DFT results

compound & system & functional & remark & Zn 2p3/2 core ionization energy (relative to the vacuum level of the surface with no adsorbate, calibrated using one experimental peak) [eV] \\
\hline
fluorinated ZnO(10-10) (wurtzite) with F at 11.9 per nm² & surface Zn atom (bonded to 2 F and O, and to N of the adsorbate; 0.2 Å below the adsorbate-free surface's top heavy atom) beside intact adsorbed aniline, coverage 0.75 per nm² & HSE06 ΔSCF on r2SCAN+rVV10 geometries & its lab check passed, but had no case like this; the surface is metastable, as it has a lower form; its calibration, in a metal, may not carry over; a bond of the surface opens & 1028.90 \\